First-principles data

| Crystal | Case | Method | Remark | Result |
|---|---|---|---|---|
| (111)-oriented CoSi2 with a bare surface ending in the atomic planes Si, Co, Si | surface Si atom (bonded to 3 Co and 2 Si, and to N of the adsorbate; level with the adsorbate-free surface's top heavy atom; one of 2 alike) beside intact adsorbed NO, coverage 0.91 per nm² | PBEsol ΔSCF on r2SCAN+rVV10 geometries | its lab check passed, but had no case like this | core-level Si 2p3/2 binding energy (from the Fermi level, calibrated to one measured line) 99.66 eV; core-level Si 2p3/2 binding-energy shift (relative to the substrate's own line) 0.09 eV |
| hydrogen-passivated Si(111) surface with one H per outermost Si atom | surface Si atom (bonded to 3 Si, and to C of the adsorbate; 0.1 Å below the adsorbate-free surface's top heavy atom) beside reacted CF2 (turned into CHF2 (with H from the slab, on Si)), coverage 0.87 per nm² | HSE06 ΔSCF on r2SCAN+rVV10 geometries | other products may be lower | core-level Si 2p3/2 binding energy (from the vacuum level of the adsorbate-free surface, calibrated to one measured line) 104.33 eV; core-level Si 2p3/2 binding-energy shift (relative to the substrate's own line) 0.27 eV |
| SiO2(101) (α-cristobalite, OSiMe3: 2.4 nm⁻², OH: 2.4 nm⁻²) | surface Si atom (bonded to O and 3 C; 1.4 Å below the surface's top heavy atom; one of 4 alike) | HSE06 ΔSCF on r2SCAN+rVV10 geometries | its lab check passed, but had no case like this; one of several forms of this termination | core-level Si 2p3/2 binding energy (from the vacuum level, calibrated to one measured line) 105.71 eV; core-level Si 2p3/2 binding-energy shift (relative to the substrate's own line) -2.15 eV |
| clean (110)-oriented RuAl surface | Si atom (in SiH; bonded to H, and to 2 Ru of the surface) of reacted SiH3 (split into SiH (on Ru) and 2 × H (on Ru)), coverage 1.00 per nm² | r2SCAN ΔSCF on r2SCAN+rVV10 geometries | its lab check passed, but had no case like this; other products may be lower | core-level Si 2p3/2 binding energy (from the Fermi level, calibrated to one measured line) 99.20 eV |
| amorphous Si3N4 with 4.3 NH2 and 4.3 NH per nm² | surface Si atom (bonded to 3 N, and to N of the adsorbate; 1.4 Å below the adsorbate-free surface's top heavy atom) beside intact adsorbed BuNH2, coverage 0.86 per nm² | HSE06 ΔSCF on r2SCAN+rVV10 geometries | its lab check passed, but had no case like this; one small patch, and a learned potential made the glass; the surface is metastable, as it has a lower form; a bond of the surface opens | core-level Si 2p3/2 binding energy (from the vacuum level of the adsorbate-free surface, calibrated to one measured line) 106.43 eV; core-level Si 2p3/2 binding-energy shift (relative to the substrate's own line) 1.16 eV |
| clean NiSi(010) surface (indexed in Pnma with b as the shortest axis) | surface Si atom (bonded to H, 4 Ni and Si; 0.1 Å above the adsorbate-free surface's top heavy atom; one of 2 alike) beside reacted AlH3(NMe3) (split into C3H11AlN (on Ni and Si) and H (on Si)), coverage 0.89 per nm² | PBEsol ΔSCF on r2SCAN+rVV10 geometries | its lab check passed, but had no case like this; the thin slab distorts; the surface is metastable, as it has a lower form; other products may be lower | core-level Si 2p3/2 binding energy (from the Fermi level, calibrated to one measured line) 99.60 eV; core-level Si 2p3/2 binding-energy shift (relative to the substrate's own line) -0.16 eV |
| hydroxylated m-HfO2(-111) with terminal and bridging OH coverages of 2.3 and 2.3 nm⁻² | Si atom (in C6H15O3Si; bonded to 3 O, and to 2 O of the surface) of the adsorbed product of the step O-H* + Si(OEt)4 → O-Si(OEt)3* + EtOH, coverage 0.76 per nm² | HSE06 ΔSCF on r2SCAN+rVV10 geometries | its lab check passed, but had no case like this; the product may have lower forms | core-level Si 2p3/2 binding energy (from the vacuum level of the adsorbate-free surface, calibrated to one measured line) 107.20 eV |
| bare TiN(100) | Si atom (bonded to C and 3 Cl, and to N of the surface) of intact adsorbed Si(nPr)Cl3, coverage 0.86 per nm² | r2SCAN ΔSCF on r2SCAN+rVV10 geometries | its lab check passed, but had no case like this; at best metastable, as a reacted form is lower; a bond of the surface opens | core-level Si 2p3/2 binding energy (from the Fermi level, calibrated to one measured line) 102.51 eV |
| bare (-111) surface of monoclinic ZrO2 | Si atom (in Cl4Si2; bonded to 2 Cl and Si, and to O of the surface; one of 2 alike) of reacted Si2Cl6 (split into Cl4Si2 (on O and Zr) and 2 × Cl (on Zr)), coverage 0.75 per nm² | PBEsol ΔSCF on r2SCAN+rVV10 geometries | its lab check passed, but had no case like this; other products may be lower | core-level Si 2p3/2 binding energy (from the vacuum level of the adsorbate-free surface, calibrated to one measured line) 107.66 eV |
| gaseous silylene (SiH2) | Si atom (bonded to 2 H), isolated molecule | RPBE ΔSCF on r2SCAN+rVV10 geometries | - | core-level Si 2p3/2 binding energy (from the vacuum level, calibrated to one measured line) 108.30 eV; core-level Si 2p3/2 binding-energy shift (relative to Si bonded to 4 H in gaseous SiH4) 1.20 eV |
| p(2×2)-O/Ir(111) (0.25 ML, fcc hollow) | Si atom (in Cl2Si; bonded to 2 Cl, and to O and Ir of the surface) of reacted SiHCl3 (split into Cl2Si (on Ir and O), H (on O) and Cl (on Ir)), coverage 0.98 per nm² | RPBE ΔSCF on r2SCAN+rVV10 geometries | its lab check passed, but had no case like this; other products may be lower | core-level Si 2p3/2 binding energy (from the Fermi level, calibrated to one measured line) 101.34 eV |
| adsorbate-free Ru (0001) facet | Si atom (in C8H20N2Si; bonded to 2 N, and to 2 Ru of the surface) of reacted SiH2(NEt2)2 (split into C8H20N2Si (on Ru) and 2 × H (on Ru)), coverage 0.63 per nm² | PBEsol ΔSCF on r2SCAN+rVV10 geometries | its lab check passed, but had no case like this; other products may be lower | core-level Si 2p3/2 binding energy (from the Fermi level, calibrated to one measured line) 100.28 eV |
| Si0.5Ge0.5(100)-(2×1) slab whose dimer atoms each carry one H | surface Si atom (bonded to Si and 2 Ge, and to Mo of the adsorbate; 0.1 Å below the adsorbate-free surface's top heavy atom) beside the adsorbed product of the step Si-H* + MoO2Cl2 → Si-MoO2Cl* + HCl, coverage 0.82 per nm² | HSE06 ΔSCF on r2SCAN+rVV10 geometries | its lab check passed, but had no case like this; one random arrangement of the alloy; the product may have lower forms | core-level Si 2p3/2 binding energy (from the vacuum level of the adsorbate-free surface, calibrated to one measured line) 104.03 eV; core-level Si 2p3/2 binding-energy shift (relative to the substrate's own line) 0.03 eV |
| bare (001) surface of C54-TiSi2 | surface Si atom (bonded to H, 2 Si and 4 Ti; level with the adsorbate-free surface's top heavy atom) beside reacted GeH4 (split into GeH3 (on Si and Ti) and H (on Si and Ti)), coverage 0.64 per nm² | r2SCAN ΔSCF on r2SCAN+rVV10 geometries | its lab check passed, but had no case like this; the thin slab distorts; the surface is metastable, as it has a lower form; other products may be lower | core-level Si 2p3/2 binding energy (from the Fermi level, calibrated to one measured line) 99.49 eV; core-level Si 2p3/2 binding-energy shift (relative to the substrate's own line) 0.51 eV; initial-state part of the Si 2p3/2 shift (relative to the substrate's own line) 0.59 eV; final-state (screening) part of the Si 2p3/2 shift (relative to the substrate's own line) -0.08 eV |
| bare Mo(110) | Si atom (in H6NSi3; bonded to 2 H and N, and to 2 Mo of the surface; one of 3 alike) of reacted trisilylamine (split into H7NSi3 (on Mo) and 2 × H (on Mo)), coverage 0.89 per nm² | PBEsol ΔSCF on r2SCAN+rVV10 geometries | its lab check passed, but had no case like this; other products may be lower | core-level Si 2p3/2 binding energy (from the Fermi level, calibrated to one measured line) 100.12 eV |
| surface-hydroxylated (0001) α-Al2O3 (areal density of bridging OH = 15.3 nm⁻²) | Si atom (bonded to 2 Cl, and to O of the surface) of intact adsorbed SiCl2, coverage 0.73 per nm² | r2SCAN ΔSCF on r2SCAN+rVV10 geometries | its lab check passed, but had no case like this | core-level Si 2p3/2 binding energy (from the vacuum level of the adsorbate-free surface, calibrated to one measured line) 105.86 eV |